* germanium(111) covered by ThNi2(0001): r²SCAN+rVV10 (remark: this method failed a lab check: work of separation) work of interfacial separation 3.09 J m-2
* 1L-SnO/antimony(0001) interface: r²SCAN+rVV10 unrelaxed work of adhesion 0.299 J m-2, interface distance d 2.99 Å, contact work function 4.21 eV, shift of the vacuum level caused by the 2D overlayer -0.251 eV
* barium peroxide (001) on magnesium aluminate (100): r²SCAN+rVV10 with HSE06 band edges VBO (film − the substrate) 2.43 eV, CBO (film − the substrate) -0.980 eV
* Fm-3m TaN(100) on Pca21 ZrO2(100): r²SCAN+rVV10 with HSE06 band edges (remark: this method failed a lab check: a barrier's change between two metals on one substrate) Schottky barrier height for electrons 1.00 eV, Schottky barrier height for holes 4.50 eV
* P-3m1 TiSe2(0001) on P63mc AlN(10-10), fit 3: r²SCAN+rVV10 with HSE06 band edges (remark: this method failed a lab check: a barrier's change between two metals on one substrate) Schottky barrier height for electrons 4.00 eV, Schottky barrier height for holes 1.65 eV
* KPrO2(10-14) covered by calcium titanate (010), lattice match 2: r²SCAN+rVV10 work of interfacial separation 2.55 J m-2, shortest film–substrate distance 1.90 Å, dipole potential step across the interface 2.93 eV
* Fm-3m ErAs(100) on Fm-3m TaN(100), fit 2: r²SCAN+rVV10 work of interfacial separation 1.40 J m-2, shortest film–substrate distance 2.40 Å, junction contact potential 0.999 eV
* silicon carbide (110) [F-43m] on barium bismuthate (111): r²SCAN+rVV10 with HSE06 band edges VBO (film − the substrate) -0.572 eV, CBO (film − the substrate) 1.06 eV
* film of tantalum diboride (10-11) on barium selenide (100): r²SCAN+rVV10 with HSE06 band edges (remark: this method failed a lab check: a barrier's change between two metals on one substrate) Schottky barrier height for electrons 0.615 eV, Schottky barrier height for holes 2.05 eV
* ZnBaO2 [P3_121, #152]: DFT (r2SCAN) net magnetic moment μ 0.00 μ_B/atom
* InGaAs (In content 25%)/In0.125Al0.1875Ga0.6875As heterojunction grown on GaAs(001): HSE06 + spin-orbit coupling CBO (second layer − the first layer) 0.279 eV, VBO (first layer − the second layer) 0.155 eV, theoretical band gap E_g of the first layer 0.950 eV, theoretical band gap E_g of the second layer 1.38 eV
* lithium sulfide (111) covered by LaRh2(111): r²SCAN+rVV10 shortest film–substrate distance 2.37 Å, dipole potential step across the interface 1.44 eV
* aluminum arsenide (100) covered by neodymium monotelluride (100): r²SCAN+rVV10 shortest film–substrate distance 2.90 Å, dipole potential step across the interface -1.11 eV
* bismuth oxysulfide (011) covered by Cr5B3(112), lattice match 2: r²SCAN+rVV10 (remark: this method failed a lab check: work of separation) work of interfacial separation 2.83 J m-2
* Ca3SiO(001) on magnesium fluoride (110): r²SCAN+rVV10 with HSE06 band edges VBO (film − the substrate) 8.74 eV, CBO (film − the substrate) -0.340 eV
* nickel ditelluride (0001) covered by titanium ditelluride (0001): r²SCAN+rVV10 work of interfacial separation 0.427 J m-2, shortest film–substrate distance 3.68 Å, junction contact potential 0.379 eV